formula  space group  case  method  result
trigonal ordered Zr0.5Ti0.5As  No. 164  (11-20) surface plane, film thickness 5.5 Å  PBEsol  avg. NN distance r_NN 2.500 Å; film thickness (nucleus to nucleus) 4.240 Å; smallest interatomic separation 2.390 Å
InSn5  -  thin film exposing the (010) face, thickness ≈ 14 Å, indexed as {110} in the underlying tetragonal cell  r2SCAN  vacuum work function 4.09 eV
tetragonal Al2CaTe4  No. 97  (100) surface plane, film thickness 16.0 Å  sX-LDA  calculated E_g 1.96 eV
tetragonal Ag2BeS4Sn  No. 82  -  HISS  calculated E_g 2.66 eV